Simulation summary

| crystal | space group | system | method | remark | net magnetic moment μ [μB per atom] |
|---|---|---|---|---|---|
| AlMnNi$_{5}$ | P4/mmm | - | HSE06 | not the ground state; doubtful: it relaxed to a cell whose proportions differ from the given one's by over 8% | 0.24 |
| MnSnS4 | P2/m | spins alternating (001) planes | HSE06 | - | 0.00 |
| La2VNiO6 | R-3 | +1% biaxial strain in the (0001) plane | r2SCAN | not the ground state | 0.30 |
| Ba$_{3}$Cl$_{2}$O$_{5}$Tb$_{2}$ | I4/mmm | ε$_{biax}$ = +1.2% in the (110) plane | r2SCAN | - | 1.00 |
| beta-Si$_{2}$U | P6/mmm | ε$_{biax}$ = +2% in the (10$\bar{1}$0) plane | WC | - | 0.52 |
| Ni$_{3}$Pt$_{2}$Rh | P3m1 | - | HSE06 | - | 0.79 |
| tetragonal DyCu2Si2 | I4/mmm | +2% uniaxial strain parallel to [001] | PBEsol+SOC | doubtful: the cells may be in different spin or electronic states, so their differences needn't come from the stated change | 0.93 |
| MnPd$_{4}$ | P$\bar{1}$ | ε = +1% along [010], all other strain components zero | PBEsol | - | 0.00 |